trigonal ordered In0.25Ga0.75P0.75Sb0.25 (space group P3m1, trigonal) was studied in PBE0, where its calculated band gap equals 1.03 eV.
tetragonal Mg4RhAg (space group P4/mmm, tetragonal) (at a pressure of 1.5 GPa) was studied in HISS+SOC, where its calculated band gap equals 0.00 eV.